Calculated properties

Ba3Sr5S8 (Amm2) | DFT-HSE06 | average nearest-neighbor distance around Sr (CN = 6): 3.081 Å
BaSrLa2Cu2S6 (Amm2) | DFT-r2SCAN | average nearest-neighbor distance around Sr (CN = 6): 3.098 Å